First-principles data

1. a-InGaZnO₄ (cooling rate 270 K/ps), Ga atom (bonded to 4 O; 3.35 Å from the defect) at interstitial H (charge -1; as a hydroxyl; nearest metals Ga at 2.6 Å, Zn at 2.6 Å, Ga at 2.7 Å, Zn at 2.7 Å and In at 3.0 Å): r²SCAN (remark: such values missed their lab check; a learned potential made the glass; it may ionize in a larger cell; metals trap two of the electrons, and in HSE06 such forms are almost never as stable as charge +1; includes a lasting rearrangement of the glass) NQCC C_Q for Ga-71 13.0 MHz, EFG asymmetry parameter η 0.61